amorphous HfO<sub>2</sub> surface with an OH density of 6.7 nm⁻², reaction [C4H7O2]* + Hf(NMe2)4 → NMe2* + [C4H7O2]Hf(NMe2)3* (Hf(NMe2)4 = tetrakis(dimethylamido)hafnium) at a full inhibitor layer of butanoic acid (bound by nPrCOOH + OH* → C4H7O2* + H2O; 5.0 per nm²), less one molecule per cell,, 1.19 nm² slab cell, gas phase at 10 Pa
functional: transition-state theory on optB88-vdW//r2SCAN+rVV10
remark: not checked against measurements; a higher saddle may lie on the way; from a constrained structure, not a true saddle; one patch of a glass that a learned potential made; the product can fall back, so it assumes a further step that takes 1 s; with estimated vibrations
log10(r<sub>net</sub> / s⁻¹) per site at 150 °C, competing reactions neglected: -41.4
log10(r<sub>net</sub> / s⁻¹) per site at 250 °C, competing reactions neglected: -37.5
log10(r<sub>net</sub> / s⁻¹) per site at 350 °C, competing reactions neglected: -34.8